DFT results

crystal  symmetry  functional  result
V3Mo2Cr2  C2/m  DFT-r2SCAN  bulk modulus B 172 GPa
cubic AlCuNiCo  F-43m, cubic  DFT-r2SCAN  volume 11.5 Å^3/atom
monoclinic Mg3PtO8B2  C2/m, monoclinic  DFT-r2SCAN  elastic stiffness constant C11 284 GPa; elastic stiffness constant C12 71.1 GPa; elastic stiffness constant C13 100 GPa; elastic stiffness constant C22 270 GPa; elastic stiffness constant C23 79.7 GPa; elastic stiffness constant C33 338 GPa
YMn6GaGe5  P-6m2  DFT-r2SCAN  Y-4d N(E_F) per eV per Y atom 0.57; Mn-3d N(E_F) per eV per Mn atom 0.75; Ga-4s N(E_F) per eV per Ga atom 0.043; Ga-4p N(E_F) per eV per Ga atom 0.17; Ge-4s N(E_F) per eV per Ge atom 0.027; Ge-4p N(E_F) per eV per Ge atom 0.25